Q: What does MACE-MPA-0 (machine-learned potential) give for FeIr4In3 (P4/mmm)?
A: The lowest optical phonon at the zone centre (negative if imaginary) is 69.28 cm⁻¹.

Task: estimate the SevenNet-0 (machine-learned potential) result for PtCoMnV (Pmmm) (remark: doubtful: it relaxed to a cell whose proportions differ from the given one's by over 8%).
Answer: lowest optical phonon at the zone centre (negative if imaginary) -96.87 cm⁻¹

Task: estimate the rVV10 result for tetragonal CHN (I4mm) (at 1 GPa).
Answer: lowest optical phonon at the zone centre (negative if imaginary) 245.4 cm⁻¹

Task: estimate the DFT-r2SCAN result for In2PAs (P-4m2).
Answer: lowest optical phonon at the zone centre (negative if imaginary) 49.74 cm⁻¹

Task: estimate the Stillinger-Weber (force field) result for Hg5Zn3S8 (Pm).
Answer: lowest optical phonon at the zone centre (negative if imaginary) 36.87 cm⁻¹

Q: What does MACE-MPA-0 (machine-learned potential) give for CoRhMo2 (P4/mmm)?
A: The lowest optical phonon at the zone centre (negative if imaginary) is 116.3 cm⁻¹.

Task: estimate the DFT-PBEsol result for Co8TiMn3Ga4 (Pm-3m).
Answer: lowest optical phonon at the zone centre (negative if imaginary) 113.4 cm⁻¹

Q: What does PET-OMAD-S (machine-learned potential) give for Al5GaP5As (P3m1)?
A: The lowest optical phonon at the zone centre (negative if imaginary) is 52.99 cm⁻¹.